Simulation summary

low-density non-crystalline InGaZnO$_4$ (mass density 5.53 g/cm³), In atom (bonded to 5 O; 3.66 Å from the defect) at interstitial H (charge -1; as a hydroxyl; nearest metals In at 2.6 Å, Ga at 2.6 Å, Ga at 3.1 Å, In at 3.3 Å and Ga at 3.4 Å) by r²SCAN (remark: such values missed their lab check, which had only other elements; a learned potential made the glass; metals trap two of the electrons, and in HSE06 such forms are almost never as stable as charge +1) -> ¹¹⁵In C_Q -202 MHz, EFG asymmetry parameter η 0.57
amorphous In-Ga-Zn oxide (In:Ga:Zn = 2:1:1), In atom (bonded to 5 O at 2.11 to 2.25 Å), defect-free, quenched sample 7 by HSE06 on r2SCAN geometries (remark: such values missed their lab check, which had only other elements; a learned potential made the glass) -> ¹¹⁵In C_Q -182 MHz
amorphous In$_2$O$_3$ (a-In$_2$O$_3$), In atom (bonded to 5 O at 2.08 to 2.24 Å) (the lower in coupling of 2 such), pristine, quenched model 3 by r²SCAN (remark: such values missed their lab check, which had only other elements; a learned potential made the glass) -> ¹¹⁵In C_Q 97 MHz, EFG asymmetry parameter η 0.82
amorphous indium gallium zinc oxide with an atomic ratio of In:Ga:Zn = 4:2:3, In atom (bonded to 6 O at 2.12 to 2.22 Å), pristine, quenched model 6 by LAK on r2SCAN geometries (remark: such values missed their lab check, which had only other elements; a learned potential made the glass) -> ¹¹⁵In C_Q 109 MHz
amorphous In-Ga-O with In:Ga = 3:1, In atom (bonded to 6 O at 2.15 to 2.31 Å), pristine, quenched model 4 by r2SCAN with semicore states (remark: such values missed their lab check, which had only other elements; a learned potential made the glass) -> ¹¹⁵In C_Q 157 MHz
amorphous In-Ga-Zn oxide (In:Ga:Zn = 4:1:1), In atom (bonded to 5 O; 3.87 Å from the defect) (the higher in coupling of 2 such) at an O vacancy (charge 0; the missing O was bonded to 1 In and 2 Ga; nearest metals Ga at 1.4 Å, In at 1.9 Å, Ga at 2.0 Å, In at 3.5 Å and In at 3.6 Å) by r²SCAN (remark: such values missed their lab check, which had only other elements; a learned potential made the glass; the sign means little, as η is near 1) -> ¹¹⁵In C_Q 389 MHz, EFG asymmetry parameter η 0.96
amorphous In-Zn-O with In:Zn = 5:1, In atom (bonded to 5 O at 2.03 to 2.29 Å), pristine, quenched model 2 by r²SCAN (remark: such values missed their lab check, which had only other elements; a learned potential made the glass) -> ¹¹⁵In C_Q 289 MHz, EFG asymmetry parameter η 0.26
amorphous indium gallium zinc oxide with an atomic ratio of In:Ga:Zn = 3:1:2, In atom (with a share of the trapped electrons; neighbours O at 2.15, 2.15, 2.20 and 2.54 Å; nearest metal Ga at 2.84 Å; 1.81 Å from the defect) at an O vacancy (charge 0; the missing O was bonded to 2 In and 1 Ga; nearest metals Ga at 1.5 Å, In at 1.8 Å, In at 2.5 Å, Ga at 3.4 Å and Zn at 3.5 Å) by HSE06 on r2SCAN geometries (remark: such values missed their lab check, which had only other elements; a learned potential made the glass) -> ¹¹⁵In C_Q -296 MHz, EFG asymmetry parameter η 0.66